Task: estimate the r2SCAN on HSE06 geometries result for substitutional Sn on the Si site in β-Si3N4 (net charge -1, electron spin 1/2, roughly Cs local symmetry) (remark: this charge is never the stable one).
Answer: total net spin on nitrogen atoms 0.55 electrons, total net spin on silicon atoms 0.05 electrons and total net spin on tin atoms 0.40 electrons